DFT results

We ran GGA-PBE on HfTa3O8 [Pmmm, no. 47] and found that its near-Fermi-level density of states (DOS, window half-width ≈ 0.4 eV) is 0.383 states/eV per atom.